Calculated properties

Task: estimate the r²SCAN+rVV10//rev-vdW-DF2 result for the dissociation of adsorbed HCOOH into adsorbed CHOH and O on CO-precovered Ir(111) (7.8 CO per nm²) (slab cell with a surface area of 1.03 nm²) (remark: the same calculation in rev-vdW-DF2 missed its lab check on clean surfaces' barriers; the barrier may be too high, as the path starts above the reactants' lowest state; the layer rearranges into a higher form than its reference, and a lower one may exist).
Answer: reaction barrier measured from the adsorbed reactant 1.55 eV, transition-state level on the energy profile, with the gas-phase reactant as zero 0.75 eV and ΔETS relative to the clean surface (gas-phase reference for both) 0.78 eV

Task: estimate the LAK on r²SCAN geometries result for an O atom (bonded to 1 Ga and 3 Zn; 3.63 Å from the defect) at interstitial H (charge +1; as a hydroxyl; nearest metals Zn at 2.4 Å, Zn at 2.5 Å, Zn at 2.5 Å, Zn at 2.6 Å and Zn at 2.6 Å) in a-Ga-Zn-O (cation ratio Ga:Zn = 1:5) (remark: such values missed their lab check; a learned potential made the glass).
Answer: ¹⁷O NMR quadrupolar coupling parameter C_Q -2.52 MHz

Q: What does r2SCAN give for the F-N pair (F_i–N_Ge) in germanium-I (at the measured lattice, charge 0, C1 but nearly Cs symmetry, local vibrational mode: the highest of 4, mainly a stretch of Ge-F) (remark: the structure may be metastable in r2SCAN)?
A: The fraction of the mode's kinetic energy localized on the defect's F atom is 0.76, the kinetic energy fraction of the mode localized on a Ge neighbor at 1.79 Å from the defect F is 0.13, the fraction of the mode's kinetic energy localized on the defect's N atom is 0.11 and the vibration angle of the defect's F atom from a ⟨111⟩ direction is 11 degrees.

Q: What does HSE06 on r²SCAN+rVV10 geometries give for vacancy-compensated Ga-doped ZnO in the layered hexagonal phase, kept flat, with 12.5% Ga and 6.25% vacancies per cation site (fully relaxed, single Zn39Ga6O48 SQS) (remark: this method missed its lab check)?
A: The theoretical Eg (counting any defect levels) is 2.80 eV.

Q: What does r2SCAN give for interstitial O near the interface of SiO2 on 4H-SiC(11-20) (1.1 Å into the 4H-SiC from interface 2, bonded to 2 Si at charge 0, bonded to 2 Si at charge -2, Fermi level at the VBM of 4H-SiC, against O2 molecules) (remark: one site in one model; its rebonding leaves an atom further out short of a bond; its depth differs with its charge; not checked against measurements)?
A: The formation energy, charge state -1 is 1.55 eV.

Task: estimate the r²SCAN+rVV10 result for the reaction Si-H* + BMe3 → Si-BMe2* + CH4 (ligand exchange on a hydrogen-ended surface) on Si(100)-(2×1), with one H on each dimer atom (1.18 nm² cell) (remark: not checked against measurements).
Answer: E(pre-reaction complex) − E(surface) − E(gas-phase reactant) -0.29 eV, energy of the separated products relative to the separated reactants -0.20 eV, E(adsorbed products before desorption) − E(separated reactants) -0.35 eV and gaseous product desorption energy 0.14 eV

Q: What does rev-vdW-DF2 give for CCCHC(CF)O on the (101) face of Al/Cu-terminated θ-CuAl2 (remark: this method missed its lab check)?
A: The energy of formation from CH4(g), H2O(g), HF(g) and H2(g) is 8.00 eV.

Task: estimate the PBEsol on HSE06 geometries result for Al on Zr's site next to a vacancy of O in monoclinic ZrO2 (space group P21/c) (charge 0, spin 1/2, on the O site with 3 Zr at a mean 2.09 Å, about C1 symmetry, nucleus: Zr with 6 O at 2.04 to 2.26 Å, with the most spin) (remark: hardly checked against measurements for such a metal; much of the isotropic part may be the PAW potential's error; the isotropic part is numerically unsure by about 3 MHz; the orbital term is left out, and may be large; the isotropic part lacks core polarization).
Answer: isotropic hyperfine parameter a for zirconium-91 -97.6 MHz

Q: What does RPBE give for an isolated Zr adatom at a close-packed step edge of Ni(100) (remark: the adatom is metastable, as it's lower once it enters or rearranges the surface)?
A: The distance to the nearest Ni atom at the step's foot is 2.48 angstrom, the Bader charge at the foot of the step is 1.25 e and the unsigned Hirshfeld atomic spin moment at the foot of the step is 0.30 μB.

Task: estimate the r2SCAN result for the Na-N pair (NaZn–NO) in wurtzite zinc oxide (space group P63mc) (charge -1, C3v symmetry, local vibrational mode: the highest of 2, 2-fold degenerate) (remark: its lab check passed, but had no case like this).
Answer: harm. freq. 624 cm^-1 and harmonic LVM frequency (defect nitrogen as ¹⁵N instead of ¹⁴N) 606 cm^-1

Q: What does HSE06 give for Pt incorporated on the Zn sublattice (PtZn) in MgZnO2 (space group Pmc21) (alloy with ordered site occupancies)?
A: The dNN(Pt–O) at q = +2 is 2.01 angstrom, the platinum displacement from the lattice site in the +2 charge state is 0.28 angstrom, the dNN(Pt–O) at q = +1 is 2.05 angstrom, the platinum displacement from the lattice site in the +1 charge state is 0.39 angstrom, the dNN(Pt–O) at q = 0 is 2.06 angstrom and the platinum displacement from the lattice site in the 0 charge state is 0.35 angstrom.

Task: estimate the G0W0@ωB97X-D3(BJ)//ωB97X-D3(BJ) result for gaseous Al(NMe3) (name: (trimethylamine)aluminium) (remark: not checked against measurements).
Answer: binding energy of occupied level 7 counted down from the HOMO, degenerate levels counted once 14.1 eV, binding energy of occupied level 8 counted down from the HOMO, degenerate levels counted once 15.0 eV, binding energy of occupied level 9 counted down from the HOMO, degenerate levels counted once 16.9 eV, binding energy of occupied level 10 counted down from the HOMO, degenerate levels counted once 17.4 eV, binding energy of occupied level 11 counted down from the HOMO, degenerate levels counted once 20.7 eV and binding energy of occupied level 12 counted down from the HOMO, degenerate levels counted once 23.8 eV